gaseous SOF⁻ (singlet, anion of: fluorooxosulfur) was studied in PBE0-D3(BJ)//ωB97X-D3(BJ), where its electronic energy of the triplet relative to the singlet equals 0.40 eV.

Within r²SCAN+rVV10//rev-vdW-DF2, TaCl5(g) + 5 AlI3(g) → Ta(s) + 5 AlClI2(g) + (5/2) I2(g) (remark: this method missed its lab check, putting depositions too far uphill) is found to have an electronic reaction energy of 3.99 eV, a reaction free energy with each gas at 1 bar (200 °C) of 2.83 eV, a reaction free energy with each gas at 1 bar (300 °C) of 2.61 eV and a reaction free energy with each gas at 1 bar (400 °C) of 2.37 eV.

The reaction N-H* + BCl3 → N-BCl2* + HCl (first ligand exchange) on β-Si3N4(0001), surface coverage 6.0 NH2 nm⁻² and 6.0 NH nm⁻² (1.50 nm² slab cell) was studied in ωB97M-V//r²SCAN+rVV10 with a CCSD(T) cluster correction (remark: not checked against measurements), where its adsorption energy before reaction (negative if bound) equals -1.73 eV, its reaction energy (from the separated reactants to the separated products) equals -0.84 eV, its reaction energy (from the separated reactants to the adsorbed products, before desorption) equals -0.83 eV and its desorption energy of the gaseous product equals -0.02 eV.

Within DFT (r2SCAN), an interstitial N2 molecule in amorphous In-Ga-Zn oxide (In:Ga:Zn = 1:1:2) (relative to gas-phase N2 with the Fermi level at the bottom of the conduction band, in the configuration beside a void that for defect charge 0 is molecular N2, one nitrogen atom bonded to no metal and the other to zinc at 2.31 Å) (remark: a learned potential made the glass; not checked against measurements; without dispersion; one site in one model) is found to have a formation energy (charge 0) of 0.54 eV.

the elementary step CNH2* → NH2* + C* on NbSi2(10-12) with Si termination was studied in rev-vdW-DF2, where its C-N distance in the transition state (breaking bond) equals 2.15 Å, its magnitude of the transition state's imaginary frequency (rigid slab) equals 367 cm-1, its net Bader charge on the adsorbate in the transition state equals -2.23 e and its zero-point correction to the forward barrier equals -0.08 eV.

An O atom (bonded to 2 In and 1 Ga; 3.44 Å from the defect) at an O vacancy (charge +2; the missing O was bonded to 2 Ga and 1 Zn; nearest metals Ga at 1.6 Å, Zn at 1.9 Å, Zn at 2.5 Å, Ga at 2.8 Å and Zn at 3.1 Å) in amorphous InGaZnO4 was studied in HSE06 on r²SCAN geometries (remark: such values missed their lab check; a learned potential made the glass; includes a lasting rearrangement of the glass; the sign means little, as η is near 1), where its quadrupole coupling C_Q of ¹⁷O equals 3.90 MHz.

Within DFT (r2SCAN), an O vacancy near the interface of SiO2 on Si0.75Ge0.25(001) strained to Si (0.9 Å into the Si0.75Ge0.25 from interface 1, total charge 0, reaction: Si-Si + HF → Si-F + H-Si) (remark: one path at one site in one model; the reactants have a lower arrangement; not checked against measurements) is found to have an energy of the initial state relative to the neutral site alone and HF in the gas of -0.03 eV.

Within HISS, Fe on Ga's site in wurtzite GaN (P63mc) (net spin 5 μB at charge 0 and 4 μB at charge -1) (remark: this level is far from its measurements; such values missed their lab check) is found to have a relaxation energy (charge 0, from the geometry of charge -1) of 0.63 eV, a Huang Rhys factor (charge 0, from the geometry of charge -1) of 8.3, an effective phonon energy (charge 0, along the 0/-1 configuration coordinate) of 71 meV, a relaxation energy (charge -1, from the geometry of charge 0) of 0.61 eV, a Huang Rhys factor (charge -1, from the geometry of charge 0) of 8.5 and an effective phonon energy (charge -1, along the 0/-1 configuration coordinate) of 67 meV.

The point defect N_Al in w-aluminium nitride (charge -2, spin 1, about Cs symmetry, nucleus: Al with 4 N at 1.88 to 1.90 Å, 5.41 Å from the atom with the most spin, mean of 2 alike) was studied in hybrid DFT (HSE06), where its net spin on the atom (in its Voronoi cell) equals 0.002 electrons and its net p spin on the atom (in its PAW sphere) equals 0.001 electrons.

Within r²SCAN+rVV10, a tetragonal P4mm PbTiO3(001) ferroelectric capacitor with Pt(001) electrodes under short-circuit boundary conditions (17 cation planes thick, ending in TiO2, fcc Pt strained to fit the film, abrupt single-domain model, with Zr in place of all the outermost cations at its top interface) (remark: not checked against measurements; a band edge is near the Fermi level in r2SCAN+rVV10, so carriers may spill into the film) is found to have a difference between the polarities in the two interfaces' mean electron barrier (polarized up minus down) of 0.92 eV.

the gas-phase reaction Zn(NMe2)(OH) → Zn(NMe2) + OH was studied in ωB97M(2)//PBE0-D3(BJ) (remark: not checked against measurements), where its bond dissociation enthalpy at 298 K equals 424.7 kJ/mol.

A Cl atom (bonded to Ir of the surface) of reacted SiMe3Cl (split into C3H9Si (on O) and Cl (on Ir)) on p(2×2)-O/Ir(111) (0.25 ML, fcc hollow) (θ = 0.98 nm⁻²) was studied in PBEsol ΔSCF on r²SCAN+rVV10 geometries (remark: not checked against measurements; other products may be lower), where its core-level Cl 2p3/2 binding-energy shift (relative to Cl bonded to Si in gaseous SiMe3Cl, after adding the adsorbate-free surface's work function) equals -2.37 eV.

the transition state of the gas-phase abstraction Ru(EtCp)2 + CH3 → Ru(cyclo[C(CHCH3)CHCHCHCH])(EtCp) + CH4 (doublet path) was studied in ωB97X-D3(BJ), where its magnitude of the imaginary frequency equals 1695 cm-1, its total Hirshfeld charge on the first reactant's atoms equals 0.02 e and its net spin population on the first reactant's atoms equals 0.47.

Within HSE06 on r²SCAN+rVV10 geometries, HfO2, polar orthorhombic phase (Pca21) (film orientation (101), biaxial strain ε = 0%) (remark: not checked against measurements) is found to have a calculated band gap of 6.15 eV.

Within DFT (r2SCAN), the (Cl_O–N_O) defect complex in corundum (aluminum(III) oxide) (charge +2, atom: Al with 3 O at 1.73 to 1.77 Å, 1 N at 2.11 Å and 1 Cl at 2.14 Å, 2.1 Å from the defect) is found to have a Bader charge of Al (ground state) of 2.47 e and a change in the Bader charge of Al (from the perfect crystal) of -0.04 e.

Within B2GP-PLYP-D3(BJ)//ωB97X-D3(BJ), the gas-phase ion-pair formation e⁻ + SnF(NH2)3 → SnF(NH2)2⁺ + NH2⁻ + e⁻ (remark: not checked against measurements) is found to have a thermochemical threshold energy at 0 K of 9.99 eV.

the Al3Ni2(0001) surface (P-3m1) (outer planes as cut: Ni/Al/Al/Ni at depths of 0.0/1.0/2.4/3.5 Å, axes: 4.0 × 4.0 × 4.9 Å) was studied in RPBE//rev-vdW-DF2 (remark: not checked against measurements), where its work function equals 4.06 eV.

Sb migration by the vacancy mechanism in CuAu-I ordered InGaAs2 (P-4m2) (an ordered alloy, path: the lowest for long-range travel, on As's site, paired with a vacancy of As, charge +1) was studied in DFT (r2SCAN) (remark: a rival form or path lies close; not checked against measurements), where its migration barrier at a hydrostatic volume change of -1.5% equals 2.614 eV, its migration barrier at a hydrostatic volume change of +1.5% equals 2.610 eV, its migration barrier at -2% biaxial strain in the (001) plane equals 2.441 eV, its migration barrier at -1% strain under uniaxial stress along [100] of the tetragonal cell in the most favourable orientation equals 2.609 eV and its migration barrier at +1% strain under uniaxial stress along [100] of the tetragonal cell in the most favourable orientation equals 2.684 eV.

Within DFT (r2SCAN), the (B_Si–Fe_i) defect complex in diamond cubic elemental silicon (charge 0, C3v symmetry, local vibrational mode: the 2nd highest of 2 found about its light atoms, 2-fold degenerate) (remark: further local modes may be missing) is found to have a share of the mode's kinetic energy (on the defect's B) of 0.70, a share of the mode's kinetic energy (on a Si 2.12 Å from the defect's B, the highest in share of 3 such) of 0.08, a share of the mode's kinetic energy (on a Si 2.12 Å from the defect's B, the 2nd highest in share of 3 such) of 0.08 and a share of the mode's kinetic energy (on a Si 2.12 Å from the defect's B, the 3rd highest in share of 3 such) of 0.08.

A C atom (bonded to 2 O and C, and to Mo of the surface) of intact adsorbed EtCOOH on bare (110)-oriented molybdenum surface (θ = 0.89 nm⁻²) was studied in r²SCAN on r²SCAN+rVV10 geometries, where its Bader charge of C (ground state) equals 0.63 e, its Bader charge of C (with the core hole, counting its charge) equals -0.12 e and its adsorbate's gain of Bader electrons with the core hole (which overstates the charge transfer) equals 0.69.

Within LAK on r²SCAN geometries, an O atom (bonded to 1 In, 1 Ga and 1 Zn; 2.86 Å from the defect) at an O vacancy holding one H (charge -1; as H on metal; the missing O was bonded to 3 In; nearest metals In at 1.8 Å, In at 2.0 Å, In at 2.5 Å, Zn at 2.6 Å and In at 3.6 Å) in amorphous oxide with a metal composition of In:Ga:Zn = 3:1:1 (remark: such values missed their lab check; a learned potential made the glass; metals trap two of the electrons, and in HSE06 such forms are almost never as stable as charge +1) is found to have a quadrupole coupling C_Q of ¹⁷O of 4.53 MHz.

Within PBEsol on r²SCAN geometries, substitutional Zr solute on the Ti site at the (0001) deformation fault (I2) in Ti (titanium) (P6_3/mmc) (remark: not checked against measurements) is found to have a segregation energy (on the site nearest the fault plane, negative if bound) of -0.109 eV.

the Ag-doped Σ27(115)[1-10] STGB in fcc Cu (solute on the Cu site 0.3 Å away from the interface plane, boundary area of 1.00 nm² per solute atom) was studied in DFT (r2SCAN) (remark: this method missed its lab check), where its segregation energy from a substitutional site in bulk Cu (negative if bound) equals -0.06 eV.

A C atom (bonded to H and 2 N; C-N 1.32 to 1.34 Å) of intact adsorbed 1,2,4-triazole on TiN(100) (clean surface) (θ = 0.86 nm⁻²) was studied in r²SCAN on r²SCAN+rVV10 geometries (remark: a charge-transfer final state, so the main line may lie higher), where its Bader charge of C (with the core hole, counting its charge) equals -0.29 e and its adsorbate's gain of Bader electrons with the core hole (which overstates the charge transfer) equals 1.00.